{"formula": "diamond cubic silicon", "case": "Se–Ni complex (Se_Si–Ni_i), charge +1, spin 1/2, about Cs symmetry, nucleus: Se with 1 Ni at 2.43 Å and 4 Si at 2.46 to 2.68 Å, part of the defect, 2.49 Å from the atom with the most spin", "xc": "r2SCAN on HSE06 geometries", "remark": "probably depends on the cell's size", "site spin magnetisation (Voronoi-cell integration) [electrons]": 0.043}
{"formula": "monoclinic hafnium oxide", "case": "La–Nb complex (La_Hf–Nb_Hf), charge -1, spin 1/2, about C1 symmetry, nucleus: Nb with 7 O at 1.97 to 2.27 Å, part of the defect and with the most spin", "xc": "DD-PBE0 on HSE06 geometries", "site spin magnetisation (Voronoi-cell integration) [electrons]": 0.753}
{"formula": "4H-silicon carbide", "case": "P–O complex (P_C–O_i), 4H polytype, charge 0, spin 1/2, on the quasi-cubic site of C, about C1 symmetry, nucleus: C with 4 Si at 1.84 to 1.89 Å, 1.87 Å from the atom with the most spin", "xc": "DD-PBE0 on HSE06 geometries", "remark": "this charge is never the stable one; probably depends on the cell's size; sensitive to the k-mesh", "site spin magnetisation (Voronoi-cell integration) [electrons]": 0.023}
{"formula": "zinc-blende gallium phosphide", "case": "O–Si complex (O_P–Si_Ga), charge -1, spin 1/2, about C1 symmetry, nucleus: Si with 1 O at 1.60 Å and 3 P at 2.26 to 2.36 Å, part of the defect, 3.74 Å from the atom with the most spin", "xc": "PBEsol on HSE06 geometries", "remark": "this charge is never the stable one", "site spin magnetisation (Voronoi-cell integration) [electrons]": 0.009}
{"formula": "zinc-blende GaAs", "sg": "F-43m", "case": "Pd on Ga's site, charge -1, spin 1, about C3v symmetry, nucleus: Pd with 4 As at 2.44 to 2.46 Å, part of the defect and with the most spin", "xc": "HSE06", "remark": "the ground state is unsure; sensitive to the k-mesh", "site spin magnetisation (Voronoi-cell integration) [electrons]": 0.720, "atomic s spin population ρs (PAW sphere) [electrons]": -0.001, "Np↑ − Np↓ in the atom's PAW sphere [electrons]": 0.036, "d-projected spin magnetization within the atom's PAW sphere [electrons]": 0.541}
{"formula": "monoclinic zirconia", "sg": "P21/c", "case": "Rh-on-Zr substitution (Rh_Zr), charge -2, spin 1/2, about C1 symmetry, nucleus: Rh with 5 O at 2.02 to 2.19 Å, part of the defect and with the most spin", "xc": "HSE06", "remark": "this charge is never the stable one", "site spin magnetisation (Voronoi-cell integration) [electrons]": 0.818, "atomic s spin population ρs (PAW sphere) [electrons]": 0.004, "Np↑ − Np↓ in the atom's PAW sphere [electrons]": 0.003, "d-projected spin magnetization within the atom's PAW sphere [electrons]": 0.786}
{"formula": "quartz (silica)", "sg": "P3221", "case": "C–Li complex (C_Si–Li_i), charge 0, spin 1/2, about C1 symmetry, nucleus: Si with 4 O at 1.61 to 1.62 Å, 2.92 Å from the atom with the most spin", "xc": "PBEsol on HSE06 geometries", "site spin magnetisation (Voronoi-cell integration) [electrons]": 0.017}
{"formula": "hafnon (hafnium silicate)", "case": "Co-on-Hf substitution (Co_Hf), charge -2, spin 3/2, about Cs symmetry, nucleus: O with 1 Si at 1.61 Å, 1 Co at 2.15 Å and 1 Hf at 2.16 Å, 2.15 Å from the atom with the most spin, mean of 2 alike", "xc": "r2SCAN on HSE06 geometries", "site spin magnetisation (Voronoi-cell integration) [electrons]": 0.031}